Task: estimate the r2SCAN result for YAu [Pnma].
Answer: Bader volume averaged over Y sites 16.2 Å3 and Bader volume averaged over Au sites 31.4 Å3

Q: What does r2SCAN give for MgRhBi [F-43m]?
A: The Fermi-level density of states is 0.59 per eV per atom.

Q: What does r2SCAN+U give for Sr2PuVO6 [P2_1/c]?
A: The spin splitting between the valence band edges is 1.59 eV and the fully spin-polarised energy range at the bottom of the conduction band is 0.94 eV.

Q: What does r2SCAN give for Ca8RhAg2 [C2/m]?
A: The main component V_zz of the EFG tensor at Rh is 2.05 ×10²¹ V/m², the EFG asymmetry parameter η at the Rh site is 0.48, the main component V_zz of the EFG tensor at Ag is 1.41 ×10²¹ V/m² and the EFG asymmetry parameter η at the Ag site is 0.32.

Q: What does r2SCAN+rVV10 give for C14H13BClF2N3O [P-1]?
A: The Bader volume averaged over F sites is 15.8 Å3.

Task: estimate the r2SCAN result for Cu3GeO4 [Cm].
Answer: single-crystal elastic constant C46 -9.4 GPa

Q: What does r2SCAN give for NbCrFe [Imma]?
A: The logarithmic derivative of the magnetic moment with respect to volume is 2.43 and the bulk modulus B is 185 GPa.

Task: estimate the r2SCAN+U result for RbWF6 [P-1].
Answer: E above hull 0.0 meV atom⁻¹ and density 4.94 g/cm^3

Q: What does r2SCAN give for La2Ni3CuGa4 [P-4m2]?
A: The Ni–Ga nearest-neighbor distance is 2.41 angstrom, the Cu–Ga nearest-neighbor distance is 2.44 angstrom and the La–Ni nearest-neighbor distance is 3.21 angstrom.

Q: What does r2SCAN+rVV10 give for Na2In2GeS6 [Cc]?
A: The electron effective mass is 0.52 m₀.

Q: What does r2SCAN+rVV10 give for Ba5SbP2 [I4/mcm]?
A: The saturation magnetic polarisation J_s is 0.039 T and the Fermi-level spin polarization is 82 %.

Task: estimate the r2SCAN result for PdZn5 [Cmmm].
Answer: bulk elastic modulus 119 GPa

Q: What does r2SCAN give for Y4MgZn5 [P4/mmm]?
A: The R at λ = 450 nm is 52 %, the R at λ = 550 nm is 55 %, the R at λ = 633 nm is 57 % and the R at λ = 650 nm is 58 %.

Task: estimate the r2SCAN+U+rVV10 result for TlMnSbCl6 [P312].
Answer: conduction-band effective mass parallel to the ab plane 1.4 m₀ and c-axis electron effective mass 0.99 m₀

Task: estimate the r2SCAN result for Cs4PuF10 [I4/m].
Answer: net spin moment 0.13 Bohr magnetons per atom

Q: What does r2SCAN give for BaIn11 [I4_1/amd]?
A: The resistivity × MFP, worst axis is 22.9 ×10⁻¹⁶ Ω m².